Calculated properties

ordered Ta0.5Nb0.5Co2 (P63mc, no. 186) by HSE06 hybrid DFT -> density of states within about 0.4 eV of the Fermi level 0.490 states/eV per atom, spin polarisation near the Fermi level 0.60 %, largest spin moment on one atom 2.162 μB
UWB4 (Cmmm, no. 65), +2% biaxial strain in the (001) plane by DFT (PBEsol) -> density of states within about 0.4 eV of the Fermi level 0.861 states/eV per atom, spin polarisation near the Fermi level 14.70 %, energy relative to the unstrained cell 10.61 meV/atom, mean in-plane stress, positive in tension 8.071 GPa